First-principles data

Zr₄In₂C₃ (#164) | r²SCAN+rVV10 (remark: the magnetic order is undecided) | magnetization M 0.04 μ_B/atom
Fe₃Pt (#127) | r2SCAN | magnetization M 2.33 μ_B/atom [lab value: Fe3Pt (Cu3Au (L1_2) type, ordered, Pm-3m): saturation moment per atom = 2.2 μB (extrapolated to 0 K, magnetization)]
H6Si2C2O3 (C2) | r²SCAN+rVV10 | magnetization M 0.00 μ_B/atom
CrNbMo2O10 (Pmn21) | r²SCAN+U | magnetization M 0.00 μ_B/atom
Pt₁₁Ge₆ (#44) | r2SCAN | magnetization M 0.00 μ_B/atom
Zr₁₆Ge₁₆Sb₅As₂Te₉ (#3) | r2SCAN | magnetization M 0.00 μ_B/atom
Ca₁₅PoS₁₄ (#164) | r2SCAN | magnetization M 0.00 μ_B/atom
YHf₁₅Ge₁₆ (#8) | r2SCAN | magnetization M 0.00 μ_B/atom
KPd₄CdB₂ (#121) | PBEsol | magnetization M 0.00 μ_B/atom
Ag₁₄As (#12) | r2SCAN | magnetization M 0.00 μ_B/atom
TaNb3N5 (Cm) | PBEsol | magnetization M 0.00 μ_B/atom
NiTeSe (#156) | r²SCAN+rVV10 | magnetization M 0.00 μ_B/atom
ThHf₅N₈ (#212) | r2SCAN | magnetization M 0.00 μ_B/atom
WIr (#10) | PBEsol | magnetization M 0.00 μ_B/atom
K₄Mn₁₅Se₂₁ (#12) | r2SCAN (remark: the magnetic order is undecided) | magnetization M 1.68 μ_B/atom
Hg3Al2C (P63/mmc) | r2SCAN | magnetization M 0.00 μ_B/atom
BaSr₂Sn₂O₇ (#136) | r2SCAN | magnetization M 0.00 μ_B/atom
K15MgSc2In13SnO32 (Cm) | r2SCAN | magnetization M 0.00 μ_B/atom
Cs₂MgSnSe₄ (#121) | r²SCAN+rVV10 | magnetization M 0.00 μ_B/atom
Zr₈C₅ (#166) | r2SCAN | magnetization M 0.00 μ_B/atom
Sm(HSeO₃)(SeO₃)·2H₂O (#19) | r²SCAN+rVV10 (remark: 4f moments left out) | magnetization M 0.00 μ_B/atom
LiTlCuInS₄ (#82) | r2SCAN | magnetization M 0.00 μ_B/atom
AuHg (R-3m) | r2SCAN | magnetization M 0.00 μ_B/atom
Ni₆AuGe₂ (#164) | r2SCAN (remark: the magnetic order is undecided) | magnetization M 0.07 μ_B/atom